Computed values

Formula & System & Functional & Remark & Result \\
\hline
gas-phase reaction BMe2(NMe2) → BMe(NMe2) + Me & - & a collision-limit estimate on ωB97M-V//PBE0-D3(BJ) & not checked against measurements & log10 of the upper-bound first-order rate constant (s⁻¹) in the high-pressure limit at 200 °C -29.0; log10 of the upper-bound first-order rate constant (s⁻¹) in the high-pressure limit at 300 °C -20.7; log10 of the upper-bound first-order rate constant (s⁻¹) in the high-pressure limit at 400 °C -14.8 \\
the gas-phase reaction CoCl(CO)4 → CoCl(CO)3 + CO & - & a collision-limit estimate on r2SCAN-D4//PBE0-D3(BJ) & not checked against measurements; a ground state's spin is unsure; at the collision or kT/h limit & log10 of the upper-bound first-order rate constant (s⁻¹) in the high-pressure limit at 400 °C 13.1 \\
gas-phase reaction SbMe2(OEt) → SbMe2 + OEt & - & a collision-limit estimate on CCSD(T)//PBE0-D3(BJ) & not checked against measurements & log10 of the upper-bound first-order rate constant (s⁻¹) in the high-pressure limit at 200 °C -13.3; log10 of the upper-bound first-order rate constant (s⁻¹) in the high-pressure limit at 300 °C -7.6; log10 of the upper-bound first-order rate constant (s⁻¹) in the high-pressure limit at 400 °C -3.6 \\
gas-phase reaction AlCl(NMe2)2 → Al(NMe2)2 + Cl & - & a collision-limit estimate on ωB97M-V//PBE0-D3(BJ) & not checked against measurements & log10 of the upper-bound first-order rate constant (s⁻¹) in the high-pressure limit at 200 °C -40.5; log10 of the upper-bound first-order rate constant (s⁻¹) in the high-pressure limit at 300 °C -30.5; log10 of the upper-bound first-order rate constant (s⁻¹) in the high-pressure limit at 400 °C -23.4 \\
the gas-phase reaction TaF4(OSiMe3) → TaF4 + OSiMe3 & - & a collision-limit estimate on ωB97M-V//PBE0-D3(BJ) & not checked against measurements & log10 of the upper-bound first-order rate constant (s⁻¹) in the high-pressure limit at 200 °C -38.3; log10 of the upper-bound first-order rate constant (s⁻¹) in the high-pressure limit at 300 °C -28.3; log10 of the upper-bound first-order rate constant (s⁻¹) in the high-pressure limit at 400 °C -21.2 \\
gas-phase reaction SiF4(NHMe2) → SiF4 + HNMe2 & - & a collision-limit estimate on ωB97M-V//PBE0-D3(BJ) & not checked against measurements & log10 of the upper-bound first-order rate constant (s⁻¹) in the high-pressure limit at 200 °C 12.1 \\
gas-phase reaction Se(SiMe3)Cl → SeCl + SiMe3 & - & a collision-limit estimate on r2SCAN-D4//PBE0-D3(BJ) & not checked against measurements & log10 of the upper-bound first-order rate constant (s⁻¹) in the high-pressure limit at 200 °C -16.3; log10 of the upper-bound first-order rate constant (s⁻¹) in the high-pressure limit at 300 °C -10.3; log10 of the upper-bound first-order rate constant (s⁻¹) in the high-pressure limit at 400 °C -6.1 \\
gas-phase reaction Ti(NMe2)3 → Ti(NMe2)2 + NMe2 & - & a collision-limit estimate on CCSD(T)//PBE0-D3(BJ) & not checked against measurements & log10 of the upper-bound first-order rate constant (s⁻¹) in the high-pressure limit at 200 °C -20.8; log10 of the upper-bound first-order rate constant (s⁻¹) in the high-pressure limit at 300 °C -13.8; log10 of the upper-bound first-order rate constant (s⁻¹) in the high-pressure limit at 400 °C -8.8 \\
gas-phase reaction GeMe3(hfac) → GeMe3 + hfac & hfac: hexafluoroacetylacetonato & a collision-limit estimate on PBE0-D3(BJ) & not checked against measurements & log10 of the upper-bound first-order rate constant (s⁻¹) in the high-pressure limit at 200 °C -19.3; log10 of the upper-bound first-order rate constant (s⁻¹) in the high-pressure limit at 300 °C -12.4; log10 of the upper-bound first-order rate constant (s⁻¹) in the high-pressure limit at 400 °C -7.5 \\
gas-phase reaction In(Me-amd)3 → In(Me-amd)2 + Me-amd & Me-amd: N,N'-dimethylacetamidinato & a collision-limit estimate on ωB97M-V//PBE0-D3(BJ) & not checked against measurements & log10 of the upper-bound first-order rate constant (s⁻¹) in the high-pressure limit at 200 °C -15.7; log10 of the upper-bound first-order rate constant (s⁻¹) in the high-pressure limit at 300 °C -9.4; log10 of the upper-bound first-order rate constant (s⁻¹) in the high-pressure limit at 400 °C -4.9 \\
gas-phase reaction La(acac)3 → La(acac)2 + acac & acac: acetylacetonato & a collision-limit estimate on r2SCAN-D4//PBE0-D3(BJ) & not checked against measurements & log10 of the upper-bound first-order rate constant (s⁻¹) in the high-pressure limit at 200 °C -29.8; log10 of the upper-bound first-order rate constant (s⁻¹) in the high-pressure limit at 300 °C -21.0; log10 of the upper-bound first-order rate constant (s⁻¹) in the high-pressure limit at 400 °C -14.7 \\
gas-phase reaction Sr(NH2)2 → Sr(NH2) + NH2 & - & a collision-limit estimate on ωB97M-V//PBE0-D3(BJ) & not checked against measurements & log10 of the upper-bound first-order rate constant (s⁻¹) in the high-pressure limit at 200 °C -17.5; log10 of the upper-bound first-order rate constant (s⁻¹) in the high-pressure limit at 300 °C -11.6; log10 of the upper-bound first-order rate constant (s⁻¹) in the high-pressure limit at 400 °C -7.4 \\
gas-phase reaction Si(NH2)2(NMe2)2 → Si(NH2)(NMe2)2 + NH2 & - & a collision-limit estimate on ωB97M-V//PBE0-D3(BJ) & not checked against measurements & log10 of the upper-bound first-order rate constant (s⁻¹) in the high-pressure limit at 200 °C -32.3; log10 of the upper-bound first-order rate constant (s⁻¹) in the high-pressure limit at 300 °C -23.2; log10 of the upper-bound first-order rate constant (s⁻¹) in the high-pressure limit at 400 °C -16.8 \\
gas-phase reaction Ni(triaz)2 → Ni(triaz) + triaz & triaz: 1,3-diisopropyltriazenido & a collision-limit estimate on ωB97M(2)//PBE0-D3(BJ) & not checked against measurements; a ground state's spin is unsure & log10 of the upper-bound first-order rate constant (s⁻¹) in the high-pressure limit at 200 °C -18.8; log10 of the upper-bound first-order rate constant (s⁻¹) in the high-pressure limit at 300 °C -11.7; log10 of the upper-bound first-order rate constant (s⁻¹) in the high-pressure limit at 400 °C -6.7 \\
gas-phase reaction Ga(OMe) → Ga + OMe & - & a collision-limit estimate on CCSD(T)//PBE0-D3(BJ) & not checked against measurements & log10 of the upper-bound first-order rate constant (s⁻¹) in the high-pressure limit at 200 °C -28.3; log10 of the upper-bound first-order rate constant (s⁻¹) in the high-pressure limit at 300 °C -20.6; log10 of the upper-bound first-order rate constant (s⁻¹) in the high-pressure limit at 400 °C -15.1 \\
gas-phase reaction TaCl3(NH2)2 → TaCl2(NH2)2 + Cl & - & a collision-limit estimate on ωB97M-V//PBE0-D3(BJ) & not checked against measurements & log10 of the upper-bound first-order rate constant (s⁻¹) in the high-pressure limit at 200 °C -25.2; log10 of the upper-bound first-order rate constant (s⁻¹) in the high-pressure limit at 300 °C -17.8; log10 of the upper-bound first-order rate constant (s⁻¹) in the high-pressure limit at 400 °C -12.6 \\
gas-phase reaction CH2Br2 → CHBr2 + H & - & a collision-limit estimate on CCSD(T)//PBE0-D3(BJ) & not checked against measurements & log10 of the upper-bound first-order rate constant (s⁻¹) in the high-pressure limit at 200 °C -27.7; log10 of the upper-bound first-order rate constant (s⁻¹) in the high-pressure limit at 300 °C -19.8; log10 of the upper-bound first-order rate constant (s⁻¹) in the high-pressure limit at 400 °C -14.3 \\
the gas-phase reaction Ta(NtBu)(OiPr)3 → Ta(NtBu)(OiPr)2 + OiPr & - & a collision-limit estimate on ωB97M-V//PBE0-D3(BJ) & not checked against measurements & log10 of the upper-bound first-order rate constant (s⁻¹) in the high-pressure limit at 200 °C -31.5; log10 of the upper-bound first-order rate constant (s⁻¹) in the high-pressure limit at 300 °C -22.2; log10 of the upper-bound first-order rate constant (s⁻¹) in the high-pressure limit at 400 °C -15.7 \\
the gas-phase reaction GeMe3(NH2) → GeMe2(NH2) + Me & - & a collision-limit estimate on ωB97M(2)//PBE0-D3(BJ) & not checked against measurements & log10 of the upper-bound first-order rate constant (s⁻¹) in the high-pressure limit at 200 °C -18.5; log10 of the upper-bound first-order rate constant (s⁻¹) in the high-pressure limit at 300 °C -12.1; log10 of the upper-bound first-order rate constant (s⁻¹) in the high-pressure limit at 400 °C -7.6 \\
gas-phase reaction AuCl(SMe2) → AuCl + Me2S & - & a collision-limit estimate on PBE0-D3(BJ) & not checked against measurements & log10 of the upper-bound first-order rate constant (s⁻¹) in the high-pressure limit at 200 °C -6.2; log10 of the upper-bound first-order rate constant (s⁻¹) in the high-pressure limit at 300 °C -2.1; log10 of the upper-bound first-order rate constant (s⁻¹) in the high-pressure limit at 400 °C 0.8 \\
the gas-phase reaction TiCl4(NH3) → TiCl4 + NH3 & - & a collision-limit estimate on r2SCAN-D4//PBE0-D3(BJ) & not checked against measurements & log10 of the upper-bound first-order rate constant (s⁻¹) in the high-pressure limit at 200 °C 10.1; log10 of the upper-bound first-order rate constant (s⁻¹) in the high-pressure limit at 300 °C 11.3; log10 of the upper-bound first-order rate constant (s⁻¹) in the high-pressure limit at 400 °C 12.1 \\
gas-phase reaction Nb(O)Me3 → Nb(O)Me2 + Me & - & a collision-limit estimate on ωB97M-V//PBE0-D3(BJ) & not checked against measurements; a structure keeps a stray imaginary mode & log10 of the upper-bound first-order rate constant (s⁻¹) in the high-pressure limit at 200 °C -15.5; log10 of the upper-bound first-order rate constant (s⁻¹) in the high-pressure limit at 300 °C -9.6; log10 of the upper-bound first-order rate constant (s⁻¹) in the high-pressure limit at 400 °C -5.5 \\
the gas-phase reaction La(OEt)3 → La(OEt)2 + OEt & - & a collision-limit estimate on CCSD(T)//PBE0-D3(BJ) & not checked against measurements & log10 of the upper-bound first-order rate constant (s⁻¹) in the high-pressure limit at 200 °C -30.6; log10 of the upper-bound first-order rate constant (s⁻¹) in the high-pressure limit at 300 °C -22.0; log10 of the upper-bound first-order rate constant (s⁻¹) in the high-pressure limit at 400 °C -15.8 \\
gas-phase reaction InH2(OiPr) → InH2 + OiPr & - & a collision-limit estimate on ωB97M(2)//PBE0-D3(BJ) & not checked against measurements & log10 of the upper-bound first-order rate constant (s⁻¹) in the high-pressure limit at 200 °C -19.5; log10 of the upper-bound first-order rate constant (s⁻¹) in the high-pressure limit at 300 °C -12.9; log10 of the upper-bound first-order rate constant (s⁻¹) in the high-pressure limit at 400 °C -8.3 \\